formula, space group, theory, formation energy from the elements [eV/atom]
EuIrGe2, Cmcm, r2SCAN meta-GGA, -0.67
Cs2PdH4, P42/mnm, r2SCAN meta-GGA, -0.35